Crystal, Symmetry, System, Theory, Result
PbB2Se4, I422, -, r2SCAN, magnetization M 0.00 μB/atom
As1 Cu1 Ga2 S2, "I-4m2, No. 119", -, "HSE06 with spin-orbit coupling where it matters, averaged at 300 K, over all directions", average hole effective mass (HSE06) 0.67 m0
Pa2 Sb3 Sn1, "P-4m2, No. 115", -, r2SCAN, "smallest principal value of the plasma frequency tensor 1.57 eV; largest principal plasma frequency 3.50 eV; ωp,a 3.50 eV; ħω_p,b 3.50 eV; c-axis plasma frequency 1.57 eV; Fermi velocity (RMS average) 3.68 10⁵ m/s"
TlLa3O6, Ia-3, (111) surface, r2SCAN, E_vac − E_VBM (semilocal DFT) 5.20 eV; semilocal electron affinity χ = E_vac − EC 3.75 eV